Formula & Space group & Functional & Result \\
\hline
Na₅LiFe₂(CO₃)₂(PO₄)₂ & Pm, No. 6 & r²SCAN+U & effective mass of electrons 9.40 mₑ \\
Ti-Fe-Rh-Pt compound TiFeRhPt & I-4m2, No. 119 & DFT (r2SCAN) & average imaginary part of the interband relative permittivity (800–2500 nm) 23 \\